Simulation summary

HSE06 on r2SCAN geometries run on amorphous In-Ga-Zn oxide (In:Ga:Zn = 2:1:2), Zn atom (bonded to 3 O; to 4 O without the defect; 2.01 Å from the defect) at an O vacancy (charge 0; the missing O was bonded to 2 In and 1 Zn; nearest metals In at 1.7 Å, In at 1.9 Å, Zn at 2.0 Å, Zn at 2.9 Å and Ga at 3.6 Å) (remark: such values missed their lab check; a learned potential made the glass) finished: ⁶⁷Zn quadrupolar coupling constant C_Q = 24.6 MHz
transition-state theory on PBEsol with r2SCAN+rVV10's prefactor run on single tin adatom at an A-type step, with its square microfacet, on Ag(111) (remark: the same calculation in r2SCAN+rVV10 missed its lab check on barriers; only a scale, as the barrier is under 3 kT) finished: adatom jump rate per path on the terrace at 25 °C = 1.2e+11 s⁻¹, adatom jump rate per path on the terrace at 100 °C = 2e+11 s⁻¹, adatom jump rate per path on the terrace at 250 °C = 3.6e+11 s⁻¹, adatom jump rate per path on the terrace at 400 °C = 4.9e+11 s⁻¹
PBEsol on HSE06 geometries run on diamond cubic Si (Fd-3m, #227), Au_Si–Mn_i complex, charge +1, spin 3/2, about C3v symmetry, nucleus: Au with 4 Si at 2.34 to 2.50 Å and 1 Mn at 2.57 Å, part of the defect, 2.57 Å from the atom with the most spin (remark: transition-metal guests' couplings missed their lab check; may be spin-contaminated; sensitive to the k-mesh; the orbital term is left out, and may be large) finished: A_iso(¹⁹⁷Au) = 21.2 MHz, dipolar part T of the ¹⁹⁷Au hyperfine coupling (A∥ = a_iso + 2T) = 1.95 MHz
r2SCAN ΔSCF on r2SCAN+rVV10 geometries run on bare C54-phase TiSi2(001), C atom (bonded to O and S, and to Si and Ti of the surface) of intact adsorbed COS, adsorbate coverage of 0.64 per nm² (remark: not checked against measurements; the thin slab distorts; the surface is metastable, as it has a lower form; partly dissociated, with a bond stretched by over 18%) finished: C 1s CLS with the bare substrate's work function added, vs. gaseous COS (C site bonded to O and S) = -6.59 eV, initial-state part of the C 1s shift (relative to C bonded to O and S in gaseous COS, after adding the adsorbate-free surface's work function) = -2.01 eV, final-state (screening) part of the C 1s shift (relative to C bonded to O and S in gaseous COS, after adding the adsorbate-free surface's work function) = -4.58 eV
r2SCAN+rVV10 run on clean TiN(100) surface, surface N atom (bonded to 5 Ti, and to C of the adsorbate; level with the adsorbate-free surface's top heavy atom) beside intact adsorbed CF2, adsorbate coverage of 0.86 per nm² finished: smallest bond length d(N–Ti) = 2.19 Å, maximum N–Ti bond length = 2.29 Å, interatomic distance of the N-C bond (substrate to adsorbate) = 1.38 Å
HSE06 ΔSCF on r2SCAN+rVV10 geometries run on bare, unpassivated (-111) surface of the monoclinic polymorph of HfO2, C atom (bonded to H and 2 C; one of 4 alike) of intact adsorbed MgCp2, adsorbate coverage of 0.76 per nm² (remark: not checked against measurements; partly dissociated, with a bond stretched by over 18%) finished: C 1s binding energy minus that of C bonded to H, 2 C and Mg in gaseous MgCp2 = -0.78 eV
RPBE + transition-state theory with a kT/h prefactor run on O vacancy defect near the interface of an amorphous SiO2 film with a β-Ga2O3(-201) substrate, 5.1 Å into the amorphous SiO2 from interface 1, total charge 0, reaction: Si-Si + HF → Si-F + H-Si (remark: one path at one site in one model; an end point may not be fully relaxed; not checked against measurements) finished: common logarithm of the forward rate coefficient in s⁻¹, with zero-point correction, at 125 °C = 1.3, common logarithm of the forward rate coefficient in s⁻¹, with zero-point correction, at 400 °C = 6.3, log10 of the reverse-reaction rate per second with zero-point vibrational energy correction, 125 °C = -18.0, log10 of the reverse-reaction rate per second with zero-point vibrational energy correction, 400 °C = -5.2
r2SCAN+rVV10 run on bare β-Ga2O3(010), Si atom (in H5Si2; bonded to 2 H and Si, and to O of the surface) of reacted Si2H6 (split into H5Si2 (on O) and H (on Ga)), coverage 0.73 per nm² (remark: the surface is metastable, as it has a lower form; other products may be lower) finished: Si-H bond distance = 1.49 Å, Si-Si bond distance = 2.34 Å, Si–O bond length to the surface = 1.66 Å, height above the topmost non-hydrogen atom of the adsorbate-free surface = 1.5 Å
r2SCAN on r2SCAN+rVV10 geometries run on freestanding (111)-oriented ZrO2 thin film 6 cation layers thick, cut from the ferroelectric orthorhombic Pca2_1 phase, polar c axis, 1 × 2 in-plane cell, 2 OH⁻/H⁺ pairs (OH⁻ added to the positive face, H⁺ to the negative face), Si_Zr doping at 1 per 92 Å² cell, dopants in the middle layers (remark: not checked against measurements; sensitive to the arrangement of H; its sign can depend on which middle layer the dopants took) finished: change in vacuum-level discontinuity on dopant incorporation (surface with positive polarization charge minus surface with negative polarization charge) = -0.40 eV
r2SCAN on PBEsol geometries run on Mo (Im-3m, #229), randomly distributed substitutional Cu on Mo sites, 12.0 for every 100 atomic sites of the perfect crystal finished: estimated relative weight of Mo states in the Fermi-level PDOS = 92 %, estimated relative weight of Cu states in the Fermi-level PDOS = 8 %
transition-state theory on r2SCAN+rVV10 run on Si0.5Ge0.5(100)(2×1) with one H per dimer atom, etch step (*Si)2(*SiH)GeF + HF(g) → (*Si)2GeF2 + *SiH2 (HF breaking the Ge-Si dimer bond), 1.22 nm² cell, Ge site starting with one 1.76 Å bond to F and 2.40, 2.41 and 2.45 Å bonds to Si (remark: this method missed its lab check on barriers; one random arrangement of the alloy) finished: log10 of the rate coefficient in s⁻¹ for crossing the activation barrier from the adsorbed state, 25 °C = -13.5, log10 of the rate coefficient in s⁻¹ for crossing the activation barrier from the adsorbed state, 250 °C = -2.2, log10 of the rate coefficient in s⁻¹ for crossing the activation barrier from the adsorbed state, 600 °C = 3.8
PBEsol run on Pt (Fm-3m, #225), close-packed B-type step (triangular microfacet) on the (111) surface, non-reconstructed (553) vicinal slab, 1 ML step height, 10.4 Å terrace width finished: drop in ledge energy per repeat length on geometry optimization = 292 meV, number of extra broken bonds per step period relative to the terraces (3.32 Å cutoff) = 2, period along the step edge = 2.77 Å, step height = 2.26 Å
r2SCAN run on zinc-blende InP (F-43m), Be on In's site next to O on P's site, charge +2, Cs symmetry, local vibrational mode: the 8th highest of 8 found about its light atoms, in a phonon gap (remark: its lab check passed, but had no case like this) finished: ν_harm(¹⁸O) − ν_harm(¹⁶O) for isotopic substitution of the defect O = -2.4 cm⁻¹
r2SCAN run on amorphous In-Ga oxide (In:Ga = 1:2), O atom (bonded to 3 Ga; 3.05 Å from the defect) at an O vacancy with one H 3.4 Å away (charge +1; as H on metal; the missing O was bonded to 1 In and 3 Ga; the metals nearest to the vacant site are Ga at 1.8 Å, Ga at 2.0 Å, Ga at 2.2 Å, In at 2.7 Å and Ga at 3.3 Å) (remark: not checked against measurements; a learned potential made the glass; without the cell's charged background, about 0.2 eV higher per unit of positive charge; with the core hole its sign may differ) finished: initial-state O 1s core-level binding energy shift relative to the O average in the defect-free film = 0.15 eV, initial-state ΔBE(O 1s) vs. the same atom without the defect = 0.11 eV
r2SCAN+rVV10 run on van der Waals heterostructure of monolayer SnS2 on polar monolayer In2Te3 (α-In2Se3 structure), 2×2 on √3×√3 cells, rotated by 30°, the polar layer strained to fit (remark: not checked against measurements) finished: biaxial strain of the α-In2Se3-type In2Te3 layer = -2.39 %, magnitude of ΔV across a lone α-In2Se3-type In2Te3 layer on this lattice = 1.033 V, in-plane strain εxx = εyy of the SnS2 layer = 0.00 %
r2SCAN with semicore states run on a-GaZnO (Ga:Zn = 1:2), Ga atom (bonded to 4 O at 1.85 to 1.89 Å), pristine, quenched model 7 (remark: such values missed their lab check; a learned potential made the glass; the sign means little, as η is near 1) finished: ⁷¹Ga C_Q = -11.8 MHz